DFT results

Calculations on a complex of one oxygen vacancy and 2 hydrogen atoms near the interface of orthorhombic-phase Hf0.5Zr0.5O2(100) on amorphous SiO2 (3.0 Å into the orthorhombic Hf0.5Zr0.5O2 from interface 1) with DFT-r2SCAN (remark: one site in one model; the passivant doesn't stay bonded at the defect; its depth differs with its charge; this method missed its lab check) yield a relaxed O-H bond length, charge +4 of 0.970 Å, a harmonic O-H stretch frequency at charge +4 of 3623 cm⁻¹, an O-H stretching-mode wavenumber including anharmonicity, charge state +4 of 3406 cm⁻¹, an O-D stretch frequency in the harmonic approximation, charge state +4 of 2638 cm⁻¹ and an anharmonic O-D stretch wavenumber at charge state +4 of 2523 cm⁻¹.
With DFT-r2SCAN, we obtain for the Si dangling bond backed by Si_2O, with added OH, in the interface region of HfSiO4 on a Si(001) substrate (0.7 Å into the Si from interface 1, the upper (001) face of Si against HfSiO4) (remark: one site in one model; this method missed its lab check) a relaxed O-H bond length, charge 0 of 0.964 Å, a harmonic O-H stretch frequency at charge 0 of 3765 cm⁻¹, an O-H stretching-mode wavenumber including anharmonicity, charge state 0 of 3585 cm⁻¹, an O-D stretch frequency in the harmonic approximation, charge state 0 of 2741 cm⁻¹ and an anharmonic O-D stretch wavenumber at charge state 0 of 2645 cm⁻¹.
With DFT-r2SCAN, we obtain for a Si dangling bond (backed by three O) with added OH near the interface of SiO2 on Si0.75Ge0.25(001) strained to Si (3.6 Å into the amorphous SiO2 from interface 2) (remark: one site in one model; this method missed its lab check) a relaxed O-H bond length, charge 0 of 0.962 Å, a harmonic O-H stretch frequency at charge 0 of 3785 cm⁻¹, an O-H stretching-mode wavenumber including anharmonicity, charge state 0 of 3597 cm⁻¹, an O-D stretch frequency in the harmonic approximation, charge state 0 of 2756 cm⁻¹ and an anharmonic O-D stretch wavenumber at charge state 0 of 2655 cm⁻¹.
With DFT-r2SCAN, we obtain for a Si dangling bond (backed by one Ge, one O and one Si) with added OH near the interface of SiO2 on Si0.5Ge0.5(001) strained to Si (0.7 Å into the Si0.5Ge0.5 from interface 2) (remark: one site in one model; this method missed its lab check) a relaxed O-H bond length, charge 0 of 0.970 Å, a harmonic O-H stretch frequency at charge 0 of 3537 cm⁻¹, an O-H stretching-mode wavenumber including anharmonicity, charge state 0 of 3270 cm⁻¹, an O-D stretch frequency in the harmonic approximation, charge state 0 of 2575 cm⁻¹ and an anharmonic O-D stretch wavenumber at charge state 0 of 2434 cm⁻¹.
Calculations on H_i in amorphous InGaZnO4 with a low mass density of 4.75 g/cm³ (charge 0, as a hydroxyl whose O is bonded to Ga at 2.07 Å, Zn at 2.15 Å, In at 2.32 Å, with the next O 2.36 Å from H) with DFT-r2SCAN (remark: a learned potential made the glass) yield an O–H bond distance of 0.973 Å and a H Bader charge of 0.59 e.